Computed values

Crystal & Symmetry & System & Functional & Remark & Result \\
\hline
SrAl4 & I4/mmm & La substituting for Sr, 1 in 5 & revTPSS & - & electronic DOS in a window of about ±0.4 eV centered on the Fermi energy 0.330 states/eV per atom \\
CuPt-ordered InGaSb2 & R3m, no. 160 & (11-20) facet, slab thickness = 8.9 Å & DFT (LDA) & - & avg. NN distance rNN 2.664 Å; film thickness measured between the outermost atomic centers 7.573 Å; minimum interatomic distance 2.613 Å \\
tetragonal RuCuAl4 & I422, no. 97 & - & DFT-r2SCAN & - & mean atomic volume 15 Å³ per atom \\
collapsed tetragonal CaFe2As2 & I4/mmm & - & optB88-vdW & doubtful: it includes the strain energy of another functional's geometry & formation energy per atom -0.6 eV per atom \\
Bi2Te3-type In2Te3 & - & isolated sheet, 2-layer & PBE+D3(BJ) & - & electron work function 5.2 eV \\
cubic Rb2KAsF6 & Fm-3m, no. 225 & - & DFT-PBEsol & - & mean atomic volume 19 Å³ per atom \\
Cd2As2O7 & - & slab cut parallel to the (110) plane, thickness of about 11 Å, with substitution of the outermost O by Se & PBEsol+D3(BJ) & - & calculated E_gap 1.6 eV \\
monoclinic HgZn2SeTe2 & Cm, no. 8 & Ga atom occupying a Hg lattice site (Ga_Hg), biaxially strained by +4.5% in the ordered crystal's own (10-10) plane, 1 out of 4 & DFT-PBEsol & - & unit-cell edge length a 7.150 Å; b lattice parameter 4.501 Å; lattice parameter c 10.98 Å; ⟨d⟩ from the doped site to its 4 NNs 2.621 Å; ΔV_atom/V_atom -0.459 % \\